PBEsol on HSE06 geometries predicts that the ($\mathrm{Mg_{Ga}}$ + $\mathrm{Mg_{Ga}}$) complex in GaN (charge -1, spin 1/2, about Cs symmetry, nucleus: Ga with 4 N at 1.91 to 1.96 Å, 3.7 Å from the atom with the most spin, mean of 2 alike) (remark: the isotropic part lacks core polarization) has an isotropic hyperfine parameter a(⁶⁹Ga) of -12.4 MHz and a dipolar hyperfine coupling T(⁶⁹Ga) (A∥ = A$_{iso}$ + 2T) of 0.23 MHz.